Compound & System & Method & Remark & ΔE_B(Bi 4f7/2) relative to Bi bound to 3 Cl in BiCl3(g) [eV] \\
\hline
low-cristobalite SiO2 (101) facet terminated by single silanols at 4.9/nm² & Bi atom (in C6H18BiClSbSi2; bonded to Cl and Sb, and to O of the surface) of the adsorbed product of the step O-BiCl2* + Sb(SiMe3)3 → O-BiCl(Sb(SiMe3)2)* + SiMe3Cl (earlier: BiCl3 binds at O-H and loses Cl as HCl), at a coverage of 0.61/nm² & HSE06 ΔSCF on r2SCAN+rVV10 geometries & not checked against measurements; the product may have lower forms; less sure, as electrons probably drifted into a level that the hole pulls down & -2.20 \\